Calculated properties

LiReO4 (I41cd) | r²SCAN | rigidity modulus: 17 GPa | Young's modulus E: 43 GPa
Lu₄Sc₄GaAl₇O₂₄ (P1̄) | HSE | static k value: 18.4
CoNi₃Pt₂ (Pm) | r²SCAN | net magnetic moment μ: 0.84 μB/atom
CaBe2As2 (Pnma), (201) surface | r²SCAN+rVV10 (remark: may be polar) | surface energy σ: 0.89 J/m^2